| Crystal | System | Functional | Remark | Result |
|---|---|---|---|---|
| Si–O bond cleavage by HF in the low-k organosilicate cluster model Si(CH3)3-OH in aqueous solution | direct mechanism with no adduct intermediate, 3 additional explicit waters, etchant concentration 1 mol/L | ωB97M-V/SMD//B3LYP-D4 | this method missed its lab check | maximum Gibbs energy rise from the reactants or any minimum to a later transition state at 25 °C 97.5 kJ mol⁻¹; base-10 logarithm of the per-bond Eyring rate in s⁻¹ at 25 °C and an etchant concentration of 1 mol L⁻¹ -4.3; log_10 of the second-order transition-state theory rate constant per bond in M⁻¹ s⁻¹ (25 °C, dilute limit) -4.3 |
| Ti(OH)3-NHTi(OH)3 + NH3 reaction in water (Ti–N cleavage, cluster model of an oxidized Ti nitride surface) | 3 added explicit waters, c(etchant) = 1 mol/L, via initial addition of the new group to the metal | PBE0-D3(BJ)/SMD//B3LYP-D4 | this method missed its lab check; the metal has fewer neighbors than in many solids, so may react far more easily than its film; the metal may hold too few waters; ωB97M-V's barriers on metals are below measured ones; forms with a further bridge, which can be much lower, were left out | maximum Gibbs energy rise from the reactants or any minimum to a later transition state at 25 °C 42.8 kJ mol⁻¹; base-10 logarithm of the per-bond Eyring rate in s⁻¹ at 25 °C and an etchant concentration of 1 mol L⁻¹ 5.3 |
| In–O bond cleavage in InF2(H2O)-OIn(OH)2(H2O) (a cluster model of In2O3) by F⁻ in aqueous solution | 3 added explicit waters, c(etchant) = 1 mol/L, via initial addition of the new group to the metal | PBE0-D3(BJ)/SMD//B3LYP-D4 | this method missed its lab check; the metal has fewer neighbors than in many solids, so may react far more easily than its film; the metal may hold too few waters; ωB97M-V's barriers on metals are below measured ones; forms with a further bridge, which can be much lower, were left out | maximum Gibbs energy rise from the reactants or any minimum to a later transition state at 25 °C 48.5 kJ mol⁻¹; base-10 logarithm of the per-bond Eyring rate in s⁻¹ at 25 °C and an etchant concentration of 1 mol L⁻¹ 4.3 |
| Ge–H cleavage of GeH(GeH3)2-H by HF2⁻ (germanium cluster model, aqueous) | direct mechanism with no adduct intermediate, 3 additional explicit waters, etchant concentration 1 mol/L | ωB97M-V/SMD//B3LYP-D4 | this method missed its lab check; ωB97M-V's barriers for Ge and SiGe are far above those from measured etch rates | maximum Gibbs energy rise from the reactants or any minimum to a later transition state at 25 °C 133.4 kJ mol⁻¹; base-10 logarithm of the per-bond Eyring rate in s⁻¹ at 25 °C and an etchant concentration of 1 mol L⁻¹ -10.6; log_10 of the second-order transition-state theory rate constant per bond in M⁻¹ s⁻¹ (25 °C, dilute limit) -10.6 |
| H3PO4-facilitated water attack on cluster-modeled SiO2 (Si(OSiH3)3-OSiH3) with Si-O bond rupture in an aqueous medium | 1 M etchant, 3 more waters treated explicitly, associative channel, distinct from the lowest-lying path found | LC-ωPBE-D3(BJ)/SMD//B3LYP-D4 | this method missed its lab check | maximum Gibbs energy rise from the reactants or any minimum to a later transition state at 25 °C 90.3 kJ mol⁻¹ |
| water attack on SiH(SiH3)2-H (a cluster analogue of silicon) with Si–H bond rupture in aqueous media | 1 further explicit water, in pure water, direct path with no adduct | PBE0-D3(BJ)/SMD//B3LYP-D4 | this method missed its lab check | maximum Gibbs energy rise from the reactants or any minimum to a later transition state at 25 °C 152.5 kJ mol⁻¹; log10 of the pseudo-first-order Eyring rate constant per bond in s⁻¹ at 25 °C in pure water -13.9 |
| aqueous cleavage of the Si-C bond of Si(OH)3-C2H5 (a cluster model of a low-k film, as made or after a plasma) by HF | 3 additional explicit H₂O, etchant at 1 mol L⁻¹, associative reaction path | ωB97M-V/C-PCM//B3LYP-D4 | this method missed its lab check | maximum Gibbs energy rise from the reactants or any minimum to a later transition state at 25 °C 162.4 kJ mol⁻¹; base-10 logarithm of the per-bond Eyring rate in s⁻¹ at 25 °C and an etchant concentration of 1 mol L⁻¹ -15.7 |
| oxidation of the Si–Si bond in the silicon cluster model Si(SiH3)2F-SiH3 by HO2⁻ in aqueous solution | multistep oxidation in 1 M etchant with 3 extra explicit solvent waters | ωB97M-V/SMD//B3LYP-D4 | this method missed its lab check; rough, as its top isn't a saddle | Gibbs free energy barrier at 25 °C (largest rise from the reactants or any preceding minimum, including off-path minima) 29.8 kJ mol⁻¹; base-10 logarithm of the per-bond Eyring rate in s⁻¹ at 25 °C and an etchant concentration of 1 mol L⁻¹ 7.6; log_10 of the second-order transition-state theory rate constant per bond in M⁻¹ s⁻¹ (25 °C, dilute limit) 9.4 |
| splitting by F⁻, with water as the solvent, of the Zr–N bond in the Zr(OH)3-NH2 cluster used to model the oxidised surface of a nitride of zirconium | 3 added explicit waters, c(etchant) = 1 mol/L, via initial addition of the new group to the metal | LC-ωPBE-D3(BJ)/SMD//B3LYP-D4 | this method missed its lab check; the metal has fewer neighbors than in many solids, so may react far more easily than its film; the metal may hold too few waters; ωB97M-V's barriers on metals are below measured ones | maximum Gibbs energy rise from the reactants or any minimum to a later transition state at 25 °C 40.6 kJ mol⁻¹; base-10 logarithm of the per-bond Eyring rate in s⁻¹ at 25 °C and an etchant concentration of 1 mol L⁻¹ 5.7 |
| aqueous cleavage of the Sn-O bond of Sn(OH)3-OZn(OH)(H2O)2 (a cluster model of an oxide of In, Ga, Zn or Sn, such as IGZO or ITO) by HF with H3O⁺ | 3 additional explicit water molecules, 1 M preassociated etchant, incoming ligand binds to the metal first | PBE0-D3(BJ)/SMD//B3LYP-D4 | this method missed its lab check; the metal has fewer neighbors than in many solids, so may react far more easily than its film; the metal may hold too few waters; ωB97M-V's barriers on metals are below measured ones; forms with a further bridge, which can be much lower, were left out | maximum Gibbs energy rise from the reactants or any minimum to a later transition state at 25 °C 31.6 kJ mol⁻¹; log₁₀(k_TST/s⁻¹) per bond (25 °C, [preassociated etchant] = 1 M) 7.3 |
| aqueous cleavage of the Sn-O bond of Sn(OH)3-OIn(OH)2(H2O) (a cluster model of an oxide of In, Ga, Zn or Sn, such as IGZO or ITO) by HF with H3O⁺ | pathway via initial coordination of the entering group to the metal, an alternative to the lowest one located, 3 additional explicit waters, preassembled etchant at 1 mol/L | ωB97M-V/C-PCM//B3LYP-D4 | this method missed its lab check; the metal has fewer neighbors than in many solids, so may react far more easily than its film; the metal may hold too few waters; ωB97M-V's barriers on metals are below measured ones; forms with a further bridge, which can be much lower, were left out | maximum Gibbs energy rise from the reactants or any minimum to a later transition state at 25 °C 56.4 kJ mol⁻¹ |
| the aqueous cleavage of the Si-C bond of Si(OH)3-CH2SiH3 (a cluster model of SiC or SiCO) by acid hydrolysis with H3O⁺ | no further explicit waters, etchant at 1 mol/L, direct path with no adduct | ωB97M-V/C-PCM//B3LYP-D4 | this method missed its lab check; with so few waters the separated reactants lie too high, so the etchant seems too reactive | maximum Gibbs energy rise from the reactants or any minimum to a later transition state at 25 °C 116.5 kJ mol⁻¹; base-10 logarithm of the per-bond Eyring rate in s⁻¹ at 25 °C and an etchant concentration of 1 mol L⁻¹ -7.6 |
| the aqueous cleavage of the Si-Ge bond of Si(GeH3)2F-GeH3 (a cluster model of SiGe) by HF | 3 further explicit waters, etchant at 1 mol/L, associative path | ωB97M-V/SMD//B3LYP-D4 | this method missed its lab check; ωB97M-V's barriers for Ge and SiGe are far above those from measured etch rates | maximum Gibbs energy rise from the reactants or any minimum to a later transition state at 25 °C 77.3 kJ mol⁻¹; base-10 logarithm of the per-bond Eyring rate in s⁻¹ at 25 °C and an etchant concentration of 1 mol L⁻¹ -0.7; log_10 of the second-order transition-state theory rate constant per bond in M⁻¹ s⁻¹ (25 °C, dilute limit) -0.7 |
| bond-cleaving attack of water, assisted by F⁻, on the Si–N bond of the Si3N4 cluster model Si(NH2)3-N(SiH3)2 in the aqueous phase | 3 additional explicit H₂O, etchant at 1 mol L⁻¹, associative reaction path | ωB97M-V/C-PCM//B3LYP-D4 | this method missed its lab check; ωB97M-V's Si-N barriers are far below those from measured etch rates | maximum Gibbs energy rise from the reactants or any minimum to a later transition state at 25 °C 103.6 kJ mol⁻¹; base-10 logarithm of the per-bond Eyring rate in s⁻¹ at 25 °C and an etchant concentration of 1 mol L⁻¹ -5.4 |
| reaction Si(SiH3)F2-SiH3 + HF (Si-Si cleavage, aqueous, Si cluster model) | no further explicit waters, etchant at 1 mol/L, direct path with no adduct | PBE0-D3(BJ)/SMD//B3LYP-D4 | this method missed its lab check | maximum Gibbs energy rise from the reactants or any minimum to a later transition state at 25 °C 162.2 kJ mol⁻¹; base-10 logarithm of the per-bond Eyring rate in s⁻¹ at 25 °C and an etchant concentration of 1 mol L⁻¹ -15.6 |
| aqueous Ge–Ge bond scission in the Ge model cluster GeH(GeH3)(OH)–GeH3 by HF | 3 added explicit waters, c(etchant) = 1 mol/L, direct no-adduct path instead of the lowest path located | PBE0-D3(BJ)/SMD//B3LYP-D4 | this method missed its lab check; ωB97M-V's barriers for Ge and SiGe are far above those from measured etch rates | maximum Gibbs energy rise from the reactants or any minimum to a later transition state at 25 °C 139.1 kJ mol⁻¹ |
| Si(OH)F2–OSi(OH)3 + H3O⁺(aq) (Si–O acid hydrolysis, SiO2 cluster model) | 3 additional explicit H₂O, etchant at 1 mol L⁻¹, associative reaction path | r2SCAN-D4/SMD//B3LYP-D4 | this method missed its lab check; probably too high, as the hydronium must stay beside the bond | maximum Gibbs energy rise from the reactants or any minimum to a later transition state at 25 °C 65.1 kJ mol⁻¹; base-10 logarithm of the per-bond Eyring rate in s⁻¹ at 25 °C and an etchant concentration of 1 mol L⁻¹ 1.4 |
| aqueous-phase reaction of water with SiH2(OH)–OSiH3 (hydrogen silsesquioxane cluster model) that breaks the Si–O bond | in neat water with 3 additional explicit waters, associative route | PBE0-D3(BJ)/SMD//B3LYP-D4 | this method missed its lab check | maximum Gibbs energy rise from the reactants or any minimum to a later transition state at 25 °C 77.4 kJ mol⁻¹; log10 of the pseudo-first-order Eyring rate constant per bond in s⁻¹ at 25 °C in pure water -0.8 |
| aqueous cleavage of the Si-F bond of Si(OSiH3)3-F (a cluster model of fluorinated SiO2) by water (helped by NH4⁺) | 1 M etchant, 3 more waters treated explicitly, associative channel, distinct from the lowest-lying path found | ωB97M-V/SMD//B3LYP-D4 | this method missed its lab check | maximum Gibbs energy rise from the reactants or any minimum to a later transition state at 25 °C 86.3 kJ mol⁻¹ |
| the aqueous cleavage of the Ge-H bond of Ge(OH)3-H by HF2⁻ | 3 further explicit waters, etchant at 1 mol/L, associative path | DLPNO-CCSD(T)/CBS//B3LYP-D4 plus ωB97M-V/SMD solvation | this method missed its lab check; ωB97M-V's barriers for Ge and SiGe are far above those from measured etch rates | maximum Gibbs energy rise from the reactants or any minimum to a later transition state at 25 °C 128.3 kJ mol⁻¹; base-10 logarithm of the per-bond Eyring rate in s⁻¹ at 25 °C and an etchant concentration of 1 mol L⁻¹ -9.7 |
| aqueous oxidation of the Si-H bond of SiH(SiH3)2-H (a cluster model of silicon) by H2O2 with NH3 | 3 additional explicit water molecules, 1 M preassociated etchant, stepwise oxidation | PBE0-D3(BJ)/SMD//B3LYP-D4 | this method missed its lab check | maximum Gibbs energy rise from the reactants or any minimum to a later transition state at 25 °C 96.0 kJ mol⁻¹; log₁₀(k_TST/s⁻¹) per bond (25 °C, [preassociated etchant] = 1 M) -4.0 |
| Y–O bond cleavage in Y(OH)F(H2O)-OY(OH)2(H2O) (a cluster model of Y2O3) by F⁻ in aqueous solution | explicit solvation by 3 extra H2O, etchant conc. 1 M, alternate mechanism to the lowest found, via initial addition of the new ligand to the metal | ωB97M-V/C-PCM//B3LYP-D4 | this method missed its lab check; the metal has fewer neighbors than in many solids, so may react far more easily than its film; the metal may hold too few waters; ωB97M-V's barriers on metals are below measured ones; forms with a further bridge, which can be much lower, were left out | maximum Gibbs energy rise from the reactants or any minimum to a later transition state at 25 °C 64.0 kJ mol⁻¹ |
| neutral hydrolysis of the P–O bond in PO(OH)2-OSi(OH)3 (a cluster model of phosphosilicate glass) in aqueous solution | in neat water with 3 additional explicit waters, associative route | ωB97M-V/SMD//B3LYP-D4 | this method missed its lab check | maximum Gibbs energy rise from the reactants or any minimum to a later transition state at 25 °C 137.9 kJ mol⁻¹; log10 of the pseudo-first-order Eyring rate constant per bond in s⁻¹ at 25 °C in pure water -11.4 |
| Si–N bond cleavage in the silicon oxynitride cluster model Si(OSiH3)2(OH)-NHSiH3 by OH⁻ in aqueous solution | 3 additional explicit H₂O, etchant at 1 mol L⁻¹, associative reaction path | LC-ωPBE-D3(BJ)/SMD//B3LYP-D4 | this method missed its lab check; ωB97M-V's Si-N barriers are far below those from measured etch rates | maximum Gibbs energy rise from the reactants or any minimum to a later transition state at 25 °C 48.0 kJ mol⁻¹; base-10 logarithm of the per-bond Eyring rate in s⁻¹ at 25 °C and an etchant concentration of 1 mol L⁻¹ 4.4 |